Simulation summary

At the PBEsol level, BaPdInGa in R3m, rhombohedral shows an elastic constant C13 of 34.09 GPa, an elastic constant C33 of 64.77 GPa, an elastic constant C44 of 19.70 GPa, a Drude plasma energy ħω_p averaged over directions of 4.332 eV, a ħω_p,ab of 4.829 eV and an unscreened plasma frequency along c of 3.107 eV.